interstitial H near the interface of SiO2 on relaxed Si0.25Ge0.75(001), 0.4 Å into the Si0.25Ge0.75 from interface 1, bonded to 2 Si at charge +1, bonded to 1 Si at charge -1
functional: HSE06
remark: one site in one model; a metastable level; its rebonding leaves an atom further out short of a bond; this method missed its lab check; includes rebonding
Franck–Condon (vertical) charge transition level, 0 → -1, above the Si$_{0.25}$Ge$_{0.75}$ valence band edge: 1.01 eV
energy gained by relaxing the defect in charge state -1 from the geometry of charge state 0: 0.75 eV
mass-weighted atomic displacement on charge capture or emission, ΔQ (0/-1): 8.2 amu^½ Å